DFT results

## tetragonal NbV5Ni2 (P-4m2)
SevenNet-0 (machine-learned potential) results
bulk elastic modulus: 177 GPa

## tetragonal ZrNi2Cu (I4/mmm)
EAM (force field) results
bulk elastic modulus: 124 GPa

## KGeH3 (P21/m)
DFT (PBEsol) results
bulk elastic modulus: 13 GPa

## tetragonal Ca2AuGa (P4/mmm)
DFT (PBEsol) results
bulk elastic modulus: 48 GPa

## tetragonal SrSc4Ni5 (P4/mmm)
MACE-MPA-0 (machine-learned potential) results
bulk elastic modulus: 77 GPa

## monoclinic Co2Ni3Al5 (C2/m)
MACE-MPA-0 (machine-learned potential) results
bulk elastic modulus: 176 GPa

## Rb2Li2ZnCdSe4 (C222)
DFT (PBEsol) results
bulk elastic modulus: 26 GPa

## Mg2HgSe3 (Cc)
DFT (PBEsol) results
bulk elastic modulus: 48 GPa

## tetragonal Sc4Pd4SnPb (P4/m)
SevenNet-0 (machine-learned potential) results
bulk elastic modulus: 100 GPa

## orthorhombic CdHg2S3 (Imm2)
MACE-MPA-0 (machine-learned potential) results
bulk elastic modulus: 49 GPa

## tetragonal IrPd8 (I4/mmm)
SevenNet-0 (machine-learned potential) results
bulk elastic modulus: 171 GPa

## tetragonal Ba2Zn (I4/mcm)
SevenNet-l3i5 (machine-learned potential) results
bulk elastic modulus: 18 GPa

## cubic carbon (Fd-3m)
GFN1-xTB (tight binding) results
bulk elastic modulus: 530 GPa
experimental value: bulk modulus = 441.8 GPa (diamond, single crystal, 300.7 K, adiabatic)

## La2ScZn (P4mm)
DFT (PBEsol) results
bulk elastic modulus: 39 GPa

## monoclinic Sr2CuAsO (P21/m)
HSE06 hybrid DFT results
bulk elastic modulus: 61 GPa

## tetragonal PtAg3Zn4 (P4/mmm)
PET-OMat-S (machine-learned potential) results
remark: doubtful: it relaxed to a cell whose proportions differ from the given one's by over 8%
bulk elastic modulus: 99 GPa

## YScPt2 (Fm-3m)
DFT (PBEsol) results
bulk elastic modulus: 134 GPa

## orthorhombic ordered Sc3Al0.5Ga0.5O (Fmmm)
HSE03 results
bulk elastic modulus: 98 GPa

## CaLaIrCu (Amm2)
PET-OMat-S (machine-learned potential) results
bulk elastic modulus: 60 GPa

## tetragonal Nb2Ir9Rh (P4/mmm)
DFT (PBEsol) results
bulk elastic modulus: 349 GPa

## cubic W3Pd (Pm-3n)
DFT (PBEsol) results
bulk elastic modulus: 300 GPa

## CdGa2SiAs4 (I-42m)
PET-OMat-S (machine-learned potential) results
bulk elastic modulus: 58 GPa

## orthorhombic ZrNbTiGe2 (Cmmm)
SevenNet-0 (machine-learned potential) results
bulk elastic modulus: 144 GPa

## orthorhombic Nb3GaN (Cmcm)
DFT (PBEsol) results
bulk elastic modulus: 222 GPa

## hexagonal Sc3Ir2NiSn3 (P-62m)
HSE06 hybrid DFT results
bulk elastic modulus: 140 GPa

## orthorhombic Ti4Mn3Ir (Pmmm)
r2SCAN meta-GGA results
remark: doubtful
bulk elastic modulus: 149 GPa

## orthorhombic PbSn3TeSe3 (Amm2)
PET-OMAD-S (machine-learned potential) results
bulk elastic modulus: 42 GPa

## tetragonal ordered Cs0.5Rb0.5CdSb0.75As0.25 (I4mm)
MACE-MPA-0 (machine-learned potential) results
bulk elastic modulus: 17 GPa

## Y8C2Bi3Sb (Amm2)
MACE-MPA-0 (machine-learned potential) results
bulk elastic modulus: 59 GPa

## trigonal CoAl5 (P-3m1)
MACE-MPA-0 (machine-learned potential) results
bulk elastic modulus: 91 GPa

## Ba2SrCaS4 (Cmmm)
PET-OMat-S (machine-learned potential) results
bulk elastic modulus: 45 GPa

## Cs2AgPbCl6 (Fm-3m)
r2SCAN meta-GGA results
bulk elastic modulus: 31 GPa